Calculations on In2Ta2Zr2C3 (P-3m1, trigonal) with r²SCAN yield a volume of 16 Å³ per atom.
Calculations on SnAl6Pb2Si6O24 (P-3, trigonal) with r²SCAN yield a volume of 14 Å³ per atom.